- HoZn₂ (101) surface (Imma), terminated by 2 Zn, with Ho beneath: r²SCAN outward displacement of the outermost Zn atoms relative to the slab centre -0.03 Å
- SmHoS₂Br₂ (Pmm2): r²SCAN+rVV10 closest interlayer contact distance 3.83 Å
- GdRhIn₂ (001) surface (Cmcm), In-terminated, with GdRh beneath: r²SCAN surface energy σ 1.23 J/m^2
- zinc-blende GaAs, tin-selenium pair (Sn_Ga–Se_As): HSE06 metastable (2+/+) defect level above the top of the valence band 1.08 eV, metastable (2+/+) defect level below the bottom of the conduction band 0.27 eV, metastable (+/0) defect level above the top of the valence band 0.99 eV, metastable (+/0) defect level below the bottom of the conduction band 0.36 eV
- Sr₂SiO₃Cl₂ (100) surface (I4/m), terminated by half a plane of Sr₄O₄Cl₂, with Si beneath, from the bulk band edges: r²SCAN ionisation energy 5.99 eV
- Sr7Hf(BO3)6 (R-3), Be on B's site, in the growth that favours it most: r²SCAN with HSE06 band edges defect formation energy ΔH_D,q (q = +1, E_F = E_V) 1.79 eV, defect formation energy ΔH_D,q (q = 0, E_F = E_V) 2.43 eV, defect formation energy ΔH_D,q (q = -1, E_F = E_V) 3.91 eV
- monoclinic ZrO₂, strontium-gallium pair (Sr_Zr–Ga_Zr): PBE0 (remark: the host may rearrange around Ga_Zr–Sr_Zr(0); the host may rearrange around Sr_Zr(0)) binding energy of the complex (positive = bound) for Ga_Zr× + Sr_Zr× ⇌ (Ga_Zr–Sr_Zr)× 1.28 eV
- CaPtP (001) surface (Pmc2₁), terminated by half a plane of Ca, with Pt beneath: r²SCAN vacuum work function 3.58 eV
- BeCN₂ (I4̄m2), substitutional magnesium impurity at the beryllium site (Mg_Be), chemical potentials set by the host's decomposition products: r²SCAN with HSE06 band edges formation energy (E_F = E_g/2) 0.67 eV
- ordered ZnTe₀.₅S₀.₅ (Cm), hydrogen interstitial defect (Hᵢ): HSE06 (+/-) defect level above the top of the valence band 1.14 eV, (+/-) defect level below the bottom of the conduction band 0.96 eV
- ordered Hf₀.₅Zr₀.₅O₂ (P4̄m2), hydrogen interstitial defect (Hᵢ), growth conditions giving the lowest defect formation energy: r²SCAN with HSE06 band edges defect formation energy ΔH_D,q (q = +1, E_F = E_V) -1.70 eV, defect formation energy ΔH_D,q (q = -1, E_F = E_V) 6.21 eV
- K₂AgAs₃Se₆ (P2₁/c), vacancy on the potassium sublattice (V_K), site 4e, (x, y, z) = (0.08, 0.12, 0.24), μ limit with the lowest defect E_form: r²SCAN+rVV10 with HSE06 band edges formation energy (E_F = E_g/2) 0.39 eV
- KF·2H₂O (Pmc2₁), vacancy on the fluorine sublattice (V_F), growth conditions giving the lowest defect formation energy: r²SCAN+rVV10 with HSE06 band edges defect formation energy ΔH_D,q (q = +1, E_F = E_V) -3.31 eV, defect formation energy ΔH_D,q (q = -1, E_F = E_V) 7.65 eV
- LaY₇O₁₂ (C2/c), substitutional chlorine impurity at the oxygen site (Cl_O), 8f site at (0.13, 0.36, 0.03): r²SCAN with HSE06 band edges no. of unpaired electrons for defect charge +1 0.00, no. of unpaired electrons for defect charge 0 1, no. of unpaired electrons for defect charge -1 0.00
- vacancy-ordered double perovskite Cs₂TeBr₆ (111) surface, CsBr₃-terminated, with Te beneath, from the bulk band edges: HSE06 electron affinity (EA) 3.78 eV
- half-Heusler ScAuSn (F4̄3m), vacancy on the tin sublattice (V_Sn), growth conditions giving the lowest defect formation energy: r²SCAN with HSE06 band edges defect formation energy ΔH_D,q (q = -4, E_F = E_V) 4.59 eV
- CaY₂S₄ (Pnma): r²SCAN formation energy -2.42 eV atom⁻¹
- K₃NaTh₂O₆ (C2/c), self-trapped hole: r²SCAN energy gain upon self-trapping 0.57 eV, height of the level above the top of the valence band 1.42 eV, lattice deformation energy 0.85 eV
- BaMg₁₂ (100) surface (I4/mmm), terminated by half a plane of Mg, with BaMg₄ beneath: r²SCAN vacuum work function 3.31 eV
- SrY₂O₄ (Cmcm), substitutional magnesium impurity at the yttrium site (Mg_Y): r²SCAN with HSE06 band edges (0/-) defect level above the top of the valence band 1.35 eV, (0/-) defect level below the bottom of the conduction band 3.35 eV
- ZrW₂ (110) surface (Fd3̄m), ZrW-terminated, with W beneath and, on the other side, W-terminated, with ZrW beneath: r²SCAN surface energy averaged over both terminations 3.19 J/m^2, mean tensile surface stress τ (in-plane average) 2.6 N/m
- MnFe₃B₄ (Pm), neutral vacancy on the manganese sublattice (V_Mn), Mn-rich conditions: r²SCAN ΔE_f without atomic relaxation 2.44 eV, net moment change -3 Bohr magnetons
- HoFe₄Al₈ (100) surface (I4/mmm), Al-terminated, with Al and 4 Fe beneath: r²SCAN vacuum work function 4.36 eV
- Y₁₀NiAl₃ (101̄1) surface (P6₃/mmc), Y-terminated, with Y and 2 Al beneath and, on the other side, Y-terminated, with 2 Al beneath: r²SCAN surface energy averaged over both terminations 1.17 J/m^2, mean tensile surface stress τ (in-plane average) 1.3 N/m